First-principles data

- YAcPuO6 (space group P-31c, trigonal): r²SCAN magnetization M 0.22 μB/atom
- BaSrYWO6 (space group P2, monoclinic): r2SCAN+U average electron effective mass 0.88 m0
- ordered Cs0.5Rb0.5CuSe (space group P2_1/m, monoclinic): r2SCAN+rVV10 Se 4p orbital occupancy per atom 5.1, Se 4p-band center vs. VBM (occupied states) -2.46 eV
- SrAuSi3 (space group I4mm, tetragonal): r²SCAN enthalpy of formation -0.38 eV/atom
- AlHf4N2S (space group P-6m2, hexagonal): r²SCAN DOS(EF) 0.31 per eV per atom
- CrF3 (space group C2/m, monoclinic): r2SCAN+U+rVV10 energy above hull (E_hull) 99 meV/atom, ρ 3.67 g/cm3; vs experimental value: CrF3 (R-3c): density = 3.8 g/cm³ (288 to 298 K)
- Ba3PdAs (space group P2_1/c, monoclinic): r2SCAN+rVV10 As 4p orbital occupancy per atom 4.9, EF-referenced center of mass of the occupied As 4p partial DOS -1.89 eV
- C19H14FNO2 (space group P-1, triclinic): r2SCAN+rVV10 N 2p orbital occupancy per atom 3.3, N 2p-band center vs. VBM (occupied states) -6.24 eV, F 2p orbital occupancy per atom 5.3, F 2p-band center vs. VBM (occupied states) -6.17 eV